DFT results

Task: estimate the r2SCAN shifted to the HSE06 gap result for RuNa$_6$F$_{12}$ in P$\bar{1}$.
Answer: calculated excess of the optical onset over the energy gap 0.03 eV, E$_{onset}$ (direct absorption, α = 10/μm) 2.56 eV, absorption coefficient at 589 nm from direct transitions 0.00 per μm and maximum theoretical PV efficiency for a 0.5-micrometer-thick absorber (direct absorption only) 12.3 %

Q: What does r2SCAN shifted to the HSE06 gap+SOC give for BiBa$_4$AsO in I4mm?
A: The calculated excess of the optical onset over the energy gap is 0.10 eV, the E$_{onset}$ (direct absorption, α = 10/μm) is 1.98 eV, the absorption coefficient at 589 nm from direct transitions is 13 per μm and the maximum theoretical PV efficiency for a 0.5-micrometer-thick absorber (direct absorption only) is 22.5 %.

Q: What does r2SCAN+rVV10 shifted to the HSE06 gap give for C3H3NO2S2 in P21/c?
A: The calculated excess of the optical onset over the energy gap is 0.12 eV, the E$_{onset}$ (direct absorption, α = 10/μm) is 3.22 eV, the absorption coefficient at 589 nm from direct transitions is 0.00 per μm and the maximum theoretical PV efficiency for a 0.5-micrometer-thick absorber (direct absorption only) is 2.8 %.

Q: What does r2SCAN shifted to the HSE06 gap give for VSrHO$_2$ in P4/mmm?
A: The calculated excess of the optical onset over the energy gap is 1.42 eV, the E$_{onset}$ (direct absorption, α = 10/μm) is 3.73 eV, the absorption coefficient at 589 nm from direct transitions is 0.00 per μm and the maximum theoretical PV efficiency for a 0.5-micrometer-thick absorber (direct absorption only) is 1.4 %.

Q: What does r2SCAN shifted to the HSE06 gap give for BaPaMoO6 in P-31c?
A: The calculated excess of the optical onset over the energy gap is 0.00 eV, the E$_{onset}$ (direct absorption, α = 10/μm) is 3.29 eV, the absorption coefficient at 589 nm from direct transitions is 3.6 per μm and the maximum theoretical PV efficiency for a 0.5-micrometer-thick absorber (direct absorption only) is 18.9 %.

Q: What does r2SCAN+rVV10 shifted to the HSE06 gap give for BaCuAs in I41md?
A: The calculated excess of the optical onset over the energy gap is 0.06 eV, the E$_{onset}$ (direct absorption, α = 10/μm) is 1.76 eV, the absorption coefficient at 589 nm from direct transitions is 29 per μm and the maximum theoretical PV efficiency for a 0.5-micrometer-thick absorber (direct absorption only) is 21.6 %.

Q: What does r2SCAN+rVV10 shifted to the HSE06 gap give for TaSr$_3$P$_3$O in Pnma?
A: The calculated excess of the optical onset over the energy gap is 0.17 eV, the E$_{onset}$ (direct absorption, α = 10/μm) is 2.45 eV, the absorption coefficient at 589 nm from direct transitions is 0.31 per μm and the maximum theoretical PV efficiency for a 0.5-micrometer-thick absorber (direct absorption only) is 18.0 %.

Task: estimate the r2SCAN+U shifted to the HSE06 gap result for manganese(III) phosphate in C2/c.
Answer: calculated excess of the optical onset over the energy gap 0.02 eV, E$_{onset}$ (direct absorption, α = 10/μm) 3.41 eV, absorption coefficient at 589 nm from direct transitions 0.00 per μm and maximum theoretical PV efficiency for a 0.5-micrometer-thick absorber (direct absorption only) 7.5 %

Task: estimate the r2SCAN+rVV10 shifted to the HSE06 gap result for TiRb$_2$Sb$_2$ in Ibam.
Answer: calculated excess of the optical onset over the energy gap 0.02 eV, E$_{onset}$ (direct absorption, α = 10/μm) 0.80 eV, absorption coefficient at 589 nm from direct transitions 9.8 per μm and maximum theoretical PV efficiency for a 0.5-micrometer-thick absorber (direct absorption only) 21.6 %

Task: estimate the r2SCAN shifted to the HSE06 gap result for stannite CoCu$_2$SiS$_4$.
Answer: calculated excess of the optical onset over the energy gap 0.32 eV, E$_{onset}$ (direct absorption, α = 10/μm) 2.52 eV, absorption coefficient at 589 nm from direct transitions 0.00 per μm and maximum theoretical PV efficiency for a 0.5-micrometer-thick absorber (direct absorption only) 13.6 %

Task: estimate the r2SCAN+rVV10 shifted to the HSE06 gap result for NbCs$_2$Cl$_5$F in I4mm.
Answer: calculated excess of the optical onset over the energy gap 1.05 eV, E$_{onset}$ (direct absorption, α = 10/μm) 3.15 eV, absorption coefficient at 589 nm from direct transitions 0.00 per μm and maximum theoretical PV efficiency for a 0.5-micrometer-thick absorber (direct absorption only) 1.8 %

Task: estimate the r2SCAN+rVV10 shifted to the HSE06 gap result for CdK$_2$Cs$_2$As$_2$ in R$\bar{3}$m.
Answer: calculated excess of the optical onset over the energy gap 0.85 eV, E$_{onset}$ (direct absorption, α = 10/μm) 2.34 eV, absorption coefficient at 589 nm from direct transitions 2.4 per μm and maximum theoretical PV efficiency for a 0.5-micrometer-thick absorber (direct absorption only) 13.2 %

Q: What does r2SCAN shifted to the HSE06 gap give for AlAgCsF$_6$ in Pnma?
A: The calculated excess of the optical onset over the energy gap is 0.09 eV, the E$_{onset}$ (direct absorption, α = 10/μm) is 3.12 eV, the absorption coefficient at 589 nm from direct transitions is 0.00 per μm and the maximum theoretical PV efficiency for a 0.5-micrometer-thick absorber (direct absorption only) is 4.6 %.

Q: What does r2SCAN shifted to the HSE06 gap give for PuPaCd$_2$O$_8$ in Cmmm?
A: The calculated excess of the optical onset over the energy gap is 0.22 eV, the E$_{onset}$ (direct absorption, α = 10/μm) is 3.19 eV, the absorption coefficient at 589 nm from direct transitions is 0.00 per μm and the maximum theoretical PV efficiency for a 0.5-micrometer-thick absorber (direct absorption only) is 7.7 %.

Task: estimate the r2SCAN+rVV10 shifted to the HSE06 gap result for GaScCa$_2$Te$_5$ in Cmc2$_1$.
Answer: calculated excess of the optical onset over the energy gap 0.12 eV, E$_{onset}$ (direct absorption, α = 10/μm) 2.49 eV, absorption coefficient at 589 nm from direct transitions 7.0 per μm and maximum theoretical PV efficiency for a 0.5-micrometer-thick absorber (direct absorption only) 28.4 %

Q: What does r2SCAN+rVV10 shifted to the HSE06 gap give for LaSr$_2$TlS$_4$ in P2/m?
A: The calculated excess of the optical onset over the energy gap is 1.67 eV, the E$_{onset}$ (direct absorption, α = 10/μm) is 3.68 eV, the absorption coefficient at 589 nm from direct transitions is 0.23 per μm and the maximum theoretical PV efficiency for a 0.5-micrometer-thick absorber (direct absorption only) is 3.9 %.

Q: What does r2SCAN+U shifted to the HSE06 gap give for V$_3$NaO$_6$ in P$\bar{1}$?
A: The calculated excess of the optical onset over the energy gap is 0.14 eV, the E$_{onset}$ (direct absorption, α = 10/μm) is 1.79 eV, the absorption coefficient at 589 nm from direct transitions is 28 per μm and the maximum theoretical PV efficiency for a 0.5-micrometer-thick absorber (direct absorption only) is 25.8 %.

Q: What does r2SCAN shifted to the HSE06 gap give for Ga$_4$CdP$_4$S in R3m?
A: The calculated excess of the optical onset over the energy gap is 0.15 eV, the E$_{onset}$ (direct absorption, α = 10/μm) is 3.31 eV, the absorption coefficient at 589 nm from direct transitions is 0.00 per μm and the maximum theoretical PV efficiency for a 0.5-micrometer-thick absorber (direct absorption only) is 11.7 %.

Task: estimate the r2SCAN shifted to the HSE06 gap result for AlSr$_2$SbS$_5$ in Cmc2$_1$.
Answer: calculated excess of the optical onset over the energy gap 0.19 eV, E$_{onset}$ (direct absorption, α = 10/μm) 3.16 eV, absorption coefficient at 589 nm from direct transitions 0.00 per μm and maximum theoretical PV efficiency for a 0.5-micrometer-thick absorber (direct absorption only) 10.5 %

Task: estimate the r2SCAN shifted to the HSE06 gap result for InBi$_2$AgS$_5$ in Cmc2$_1$.
Answer: calculated excess of the optical onset over the energy gap 0.54 eV, E$_{onset}$ (direct absorption, α = 10/μm) 2.86 eV, absorption coefficient at 589 nm from direct transitions 0.28 per μm and maximum theoretical PV efficiency for a 0.5-micrometer-thick absorber (direct absorption only) 12.7 %

Task: estimate the r2SCAN shifted to the HSE06 gap result for Ba3Co(CN)3 in P63/m.
Answer: calculated excess of the optical onset over the energy gap 0.69 eV, E$_{onset}$ (direct absorption, α = 10/μm) 2.06 eV, absorption coefficient at 589 nm from direct transitions 14 per μm and maximum theoretical PV efficiency for a 0.5-micrometer-thick absorber (direct absorption only) 14.2 %

Task: estimate the r2SCAN+rVV10 shifted to the HSE06 gap result for NpBiRb$_2$Te$_4$ in P2/m.
Answer: calculated excess of the optical onset over the energy gap 0.37 eV, E$_{onset}$ (direct absorption, α = 10/μm) 2.88 eV, absorption coefficient at 589 nm from direct transitions 1.7 per μm and maximum theoretical PV efficiency for a 0.5-micrometer-thick absorber (direct absorption only) 17.7 %

Q: What does r2SCAN shifted to the HSE06 gap give for Ag$_8$TeSe$_6$ in Pmn2$_1$?
A: The calculated excess of the optical onset over the energy gap is 0.76 eV, the E$_{onset}$ (direct absorption, α = 10/μm) is 1.23 eV, the absorption coefficient at 589 nm from direct transitions is 23 per μm and the maximum theoretical PV efficiency for a 0.5-micrometer-thick absorber (direct absorption only) is 3.0 %.

Q: What does r2SCAN+rVV10 shifted to the HSE06 gap give for AuHgTl$_2$Cl$_6$ in C2/m?
A: The calculated excess of the optical onset over the energy gap is 0.04 eV, the E$_{onset}$ (direct absorption, α = 10/μm) is 1.57 eV, the absorption coefficient at 589 nm from direct transitions is 0.00 per μm and the maximum theoretical PV efficiency for a 0.5-micrometer-thick absorber (direct absorption only) is 13.9 %.